DFT results

Within vdW-DF3-opt2, a sheet of trigonal SnGeSe₃ (P3̄1m) (2 layers) is found to have a work function Φ of 5.26 eV. Within r²SCAN+SOC, the (100) surface of Hf2Zn (I4/mmm) (6.4 Å film) is found to have a work function Φ of 3.97 eV. The (100) face of tetragonal SrAg₂SbAs (P4/nmm) (9.2 Å film) was studied in r²SCAN+SOC, where its work function Φ equals 4.33 eV. The (010) surface of SnSi3CGe3 (Amm2) (20.6 Å film) was studied in BEEF-vdW, where its work function Φ equals 4.74 eV. Within r2SCAN, a (001) film of iron arsenide (about 9 Å thick, with Sb for the outermost As) (remark: doubtful) is found to have a work function Φ of 4.86 eV. The (110) face of cubic MgMnAu₂ (Fm3̄m) (6.8 Å film) was studied in HSE06, where its work function Φ equals 4.13 eV. The (101̄0) face of trigonal MgAu₂AgAl₂ (P3̄m1) (7.8 Å film) was studied in N12, where its work function Φ equals 4.21 eV. Within r²SCAN+rVV10, a sheet of V₃S₂ is found to have a work function Φ of 4.36 eV. The (001) face of monoclinic VTaO₄ (P2₁/c) (5.0 Å film) was studied in PBEsol, where its work function Φ equals 4.44 eV. The (11-20) surface of LiReO3 (R3c) (5.1 Å film) was studied in PBEsol, where its work function Φ equals 4.00 eV. Within rev-vdW-DF2, the (101̄0) face of NiAs-type cobalt(II) sulfide (P6₃/mmc) (5.7 Å film) is found to have a work function Φ of 5.33 eV. As measured, CoS (P63/mmc) has a work function of 4.21 eV (powder, UPS). Within r2SCAN, the (0001) face of rhombohedral Co₃Sn₄ (R3̄m) (8.8 Å film) is found to have a work function Φ of 4.19 eV. Within HISS, the (100) face of tetragonal Pd₇AlGe₂ (I4/mmm) (6.0 Å film) is found to have a work function Φ of 4.77 eV. Within PBEsol, the (100) surface of LaPdAuGe2 (P4/nmm) (8.8 Å film) is found to have a work function Φ of 4.10 eV. Within r²SCAN+SOC, the (101̄0) face of hexagonal Sc₆PtTe₂ (P6̄2m) (13.4 Å film) is found to have a work function Φ of 3.33 eV. The (110) face of B2 ScPt (Pm3̄m) (13.8 Å film) was studied in r²SCAN+SOC, where its work function Φ equals 3.64 eV.